DFT results

hexagonal Rh$_3$Pd (P-6m2, #187) was studied in rSCAN (remark: doubtful: it includes the strain energy of another functional's geometry), where its formation enthalpy equals 0.08 eV/atom.

In7N3Sb4 (R3) was studied in rSCAN, where its D(E) averaged from about 0.4 eV below to about 0.4 eV above E$_F$ equals 0.210 states/eV per atom.

hexagonal NiIr$_3$ (P-6m2, #187) was studied in RPA@r²SCAN, where its formation enthalpy equals 0.08 eV/atom.

Within DFT (PBEsol), tetragonal InSbO$_4$ (I4$_1$/amd, #141) is found to have a C33 of 291.3 GPa, a C44 of 39.54 GPa, a Poisson's ratio (Voigt–Reuss–Hill average) of 0.406, a longitudinal sound speed in the polycrystalline material of 5.415 km/s, a transverse sound velocity v$_t$ of the polycrystalline aggregate of 2.153 km/s and a Θ$_D$ (elastic) of 304.5 K.

cubic InLi$_2$Ca (Fm-3m, #225) was studied in rSCAN, where its formation enthalpy equals -0.35 eV/atom.

tetragonal FeSb$_2$ (I4/mcm, #140) was studied in HISS, where its D(E) averaged from about 0.2 eV below to about 0.2 eV above E$_F$ equals 0.342 states/eV per atom, its spin polarization near the Fermi level equals 18.47 % and its maximum local spin moment equals 3.319 μB.

Within r2SCAN meta-GGA, tetragonal Cu$_2$MgSiS$_4$ (I-42m, #121) is found to have a direction-averaged hole mass m$_h$ (harmonic mean) of 0.754 m_e.

monoclinic Na$_2$Se$_5$ (C2/m, #12) was studied in HSE06 hybrid DFT, where its calculated band gap equals 1.10 eV.

Within MS2, W2RuPt (P4/mmm) (remark: doubtful) is found to have a D(E) averaged from about 0.2 eV below to about 0.2 eV above E$_F$ of 0.470 states/eV per atom.

Within AM05, Ba6Se3Te2S (C2/m) (remark: doubtful: it includes the strain energy of another functional's geometry) is found to have an alloy formation enthalpy from the P4/mmm parent compounds Ba$_2$SeTe and Ba$_2$SeS of 0.820 meV atom⁻¹.

Within HSE12s, Sc6TaNbO2 (Fm-3m) (remark: without LO-TO splitting) is found to have a highest optical phonon frequency at Γ of 393 cm⁻¹.

Within vdW-DF-C09, tetragonal WO$_3$ (P-42$_1$m, #113) ((100) biaxial strain, ε$_∥$ = -2.25%, ε$_⊥$ = 0) (remark: doubtful: the cells may differ in a second way, such as a distortion that only some of them made, so their differences needn't come from the stated change) is found to have a strain energy per atom of -2.801 meV atom⁻¹.

cubic Hf$_3$MgN$_4$ (Pm-3m, #221) was studied in DFT-LDA, where its cell volume per atom equals 10.9 Å^3/atom.

monoclinic Rh$_2$IrTe$_3$S$_6$ (C2/m, #12) was studied in DFT-LDA, where its calculated band gap equals 0.00 eV.

tetragonal NiNbGe (I4/mmm, #139) was studied in optB86b-vdW, where its cell volume per atom equals 14.5 Å^3/atom.

Within DFT (PBEsol), φ-In$_2$Ag is found to have a D(E) averaged from about 0.2 eV below to about 0.2 eV above E$_F$ of 0.393 states/eV per atom.